First-principles data

Within r2SCAN+rVV10, polar orthorhombic Hf0.5Zr0.5O2 (space group 29) with cation-site Mg at 3.12% and compensating O vacancies on 1.56% of the O sublattice (no applied stress, random alloy modelled by one Zr16Hf15MgO63 SQS, single-domain, axis convention: 1 the longest axis, 3 parallel to P on the fluorite-referenced branch) (remark: not checked against measurements) is found to have an elastic constant C44 of 86 GPa, an elastic constant C55 of 85 GPa and an elastic constant C66 of 122 GPa.

Within optB88-vdW//rev-vdW-DF2, the reaction ZrI2* + H* → ZrI* + HI* on Si-terminated ZrSi2(021) (axes c < a < b) (remark: this method puts whole depositions too far uphill) is found to have a reaction energy E_rxn, non-interacting separate adsorbates of 1.99 eV.

Si-substituted Rh(111) with 25% Si in the first atomic layer was studied in DFT-PBEsol (remark: the added element's arrangement is assumed), where its work function Φ equals 5.10 eV.

the gas-phase reaction CH3CH2OH → C2H4 + H2O was studied in RPBE//PBE0-D3(BJ) (remark: not checked against measurements), where its molar reaction enthalpy at 298 K equals 34.2 kJ mol⁻¹.

Within r2SCAN+rVV10, the P21/c phase of ZrO2 (no applied stress or strain) is found to have a density ρ of 5.839 g/cc and an effective frequency of the polar phonons of 349 1/cm.

Within LC-ωPBE-D3(BJ)/SMD//B3LYP-D4 with no outer waters, the aqueous equilibrium [NbO(OH)3(H2O)2] + C3H4O4 ⇌ [NbO(C3H2O4)(OH)(H2O)2] + 2 H2O (ligand, in any protonation state: malonate) (remark: not checked against measurements, and ωB97M-V/SMD's mean absolute error on binding constants is 8.1 log units) is found to have a log10(K_eq) at T = 25 °C of 5.0.

Within r2SCAN+rVV10, CO2 adsorbed on hydroxylated monoclinic HfO2(-111), with 2.3 terminal OH, 2.3 bridging OH and 2.3 H2O per nm² (adsorbed without dissociation, 0.76/nm²) is found to have a min. d(O–Hf), adsorbate O to surface Hf of 2.12 Å, a min. d(C–O), adsorbate C to surface O of 1.38 Å, a smallest H-acceptor separation among surface-donated O-H···O hydrogen bonds of 1.67 Å and a largest-magnitude change in C-O bond length on adsorption (signed) of 0.122 Å.

perovskite BaTiO3 ((110) film at +2% biaxial strain, space group Cm, pseudocubic axes a ≤ b) was studied in DFT (LDA) (remark: not checked against measurements; the cell is polar, so this may be a frozen ferroelectric's response), where its ionic polarisation using formal charges equals 24.9 μC/cm².